First-principles data

According to r²SCAN, an O atom (bonded to 1 In and 3 Zn at 1.95 to 2.08 Å) in a-InGaZnO4 (quenched structure 5, no defects) (remark: such values missed their lab check; a learned potential made the glass; the sign means little, as η is near 1) has a nuclear quadrupole coupling constant C_Q of ¹⁷O of 2.23 MHz and a ηQ of 0.99.
According to HSE06, As on O's site in β-Ga2O3 (C2/m) (on the O site with 3 Ga neighbours at a mean 1.91 Å, net spin 0 μB at charge +3 and 1 μB at charge +2, in a metastable form at charge +3) (remark: it has rearranged away from the named sites; one charge is never the lowest (negative U)) has a trap level Et − Ev (+2/+3) of 2.55 eV and a trap depth Ec − Et (+2/+3) of 1.66 eV.
At the scalar-relativistic Hartree-Fock level, an isolated neutral Ne–As atom pair (lowest state found, referenced to the free atoms) (remark: not checked against measurements) shows an interaction energy at a separation of 0.45 Å of 911.3 eV, an interaction energy at a separation of 0.5 Å of 672.3 eV, an interaction energy at a separation of 0.6 Å of 394.5 eV, an interaction energy at a separation of 0.7 Å of 241.5 eV, an interaction energy at a separation of 0.8 Å of 144.4 eV and an interaction energy at a separation of 0.9 Å of 86.20 eV.
At the optB88-vdW//rev-vdW-DF2 level, the reaction Ru(C2H5)Cp(CO)2* + H* → Ru(C2H5)(CO)2* + CpH* on Ru(10-15) (remark: this method puts whole depositions too far uphill) shows a ΔrE for separately adsorbed species of -1.43 eV.
According to HSE06 ΔSCF on r2SCAN+rVV10 geometries, an F atom (bonded to Si; F-Si 1.60 Å; one of 3 alike) of intact adsorbed SiF4 on amorphous Si3N4 with 4.3 NH2 and 4.3 NH per nm² (coverage 0.86 per nm²) (remark: not checked against measurements; one small patch, and a learned potential made the glass; the surface is metastable, as it has a lower form; at best metastable, as a reacted form is lower) has a F 1s binding energy shift relative to F bonded to Si in gas-phase SiF4 of -4.10 eV.
At the one-shot HSE06 on r2SCAN+rVV10 orbitals and geometries level, a free-standing ZrO2 slab (parent phase: polar orthorhombic Pca21, orientation: (010), cation layers: 6) (polar axis along c, under -3% biaxial strain, clean surfaces) (remark: not checked against measurements) shows a surface energy (mean of both faces, relative to the equally strained crystal) of 1.74 J/m², an energy relative to the unstrained bulk monoclinic (P21/c) phase of 593.2 meV per cation and a parent-crystal energy at the film's strain, referenced to the bulk monoclinic P21/c phase at zero strain of 137.3 meV per cation.
At the BEEF-vdW on rescaled rev-vdW-DF2 geometries level, a single Ge impurity on a subsurface Ni site 4.0 Å deep in ferromagnetic Ni(111) (remark: the same calculation in rev-vdW-DF2 missed its lab check on pure metals) shows a Ge-for-Ni substitutional energy E_subst (reference states: pure solid Ge, pure ferromagnetic solid Ni) of -0.77 eV.
At the r2SCAN+rVV10 level, Al-doped rutile TiO2 with 2 Al replacing Ti and 1 O vacancy per 16 formula units (lowest arrangement found, (110) film at -1% biaxial strain, space group Fmm2, the ideal rutile cell's axes a ≤ b) (remark: not checked against measurements; the rutile cell can't hold a distortion that may lower it; functionals disagree on how polar it is; for one orientation of the dopants; undoped rutile TiO2 comes out much too soft; includes local shifts around the defects) shows a mean Ti polar displacement ⟨ua⟩ of 0.023 Å, a mean Ti polar displacement ⟨ub⟩ of 0.023 Å and a c component of the average Ti polar displacement of 0.000 Å.
According to ωB97M-V//ωB97X-D3(BJ), gaseous TiPhCl3 (name: trichloro(phenyl)titanium) (remark: not checked against measurements) has an IP_vert of 9.49 eV, an adiabatic IE of 9.12 eV, an electron affinity at the fixed neutral geometry of 2.14 eV, an adiabatic EA of 2.66 eV and a vertical detachment energy (VDE) of the anion of 3.04 eV.
At the r2SCAN+rVV10 level, polar orthorhombic (Pca21) Hf0.5Zr0.5O2 with Ga on 6.25% of the cation sites and compensating vacancies on 1.56% of the O sites ((001) film at -1% biaxial strain, one quasi-random Hf15Zr15Ga2O63 cell, single domain, axis 1 the long one and 3 along the polarization as counted from fluorite) (remark: not checked against measurements) shows a piezoelectric constant e33 of -0.86 C/m2, a piezoelectric constant e31 of -0.92 C/m2, a piezoelectric constant e32 of -1.56 C/m2, a piezoelectric constant e15 of -0.07 C/m2 and a piezoelectric constant e24 of 0.93 C/m2.
According to ωB97X-D3(BJ), gaseous Mo(CO)6 (name: hexacarbonylmolybdenum) has a distance from central Mo to ligand C of 2.060 Å, a smallest angle between two Mo–C bonds at the same Mo atom of 90 degrees and a maximum C-Mo-C angle of 180 degrees.
According to ωB97X-D3(BJ), the gas-phase reaction Al(CH3)3 + SiH3NHSiH3 → Al(N(SiH3)2)(CH3)2 + CH4 (second reactant: a molecular model of an imide bridge; surface modeled: silicon nitride) has a ΔrS(298 K, 1 bar) of -38.6 J/(mol K) and a zero-point energy correction to the reaction enthalpy of 3.7 kJ mol⁻¹.
According to HSE06 (partly with r2SCAN force constants) + T-matrix and Boltzmann transport, Sb on Ga's site in zinc-blende GaP (F-43m) (charge +2, no free-carrier scattering, 1e20 defects/cm³) (remark: the same calculation in r2SCAN missed its lab check on dopants that give free carriers; the defect's scattering is probably a little low) has a mean phonon relaxation rate due to defect scattering at 0.5 THz of 0.0063 ns⁻¹, a mean phonon relaxation rate due to defect scattering at 1 THz of 0.12 ns⁻¹, a mean phonon relaxation rate due to defect scattering at 1.5 THz of 0.75 ns⁻¹, a mean phonon relaxation rate due to defect scattering at 2 THz of 3.7 ns⁻¹ and a mean phonon relaxation rate due to defect scattering at 3 THz of 46 ns⁻¹.
According to B2GP-PLYP-D3(BJ)//ωB97X-D3(BJ), the gas-phase ion-pair formation e⁻ + n-C5H12 → CH3CH2CH2CH2CH2⁺ (rearranged) + H⁻ + e⁻ (parent molecule: pentane) (remark: not checked against measurements) has a minimum energy thermochemically required for the reaction at 0 K of 10.61 eV.
According to TASK, O-vacancy defect near the interface of an amorphous Al2O3 film on amorphous InGaZn4O7 (6.4 Å from interface 1 on the amorphous InGaZn4O7 side) (remark: one site in one model; the glass itself may hold the carrier; a lower structure may be missing; the same calculation in HSE06 missed its lab check) has an Et − Ev (+2/0), a-InGaZn4O7 of 1.27 eV.
According to HSE06+D3(BJ)//r2SCAN+rVV10, a supported W_6 cluster on bare m-HfO2(-111) (lowest total energy among the structures sampled, no cluster-surface reaction) (remark: the same calculation in r2SCAN+rVV10 missed its lab check; the program warned about an electronic state) has a cluster binding energy per atom with respect to atoms in vacuum (> 0 if bound) of 5.28 eV.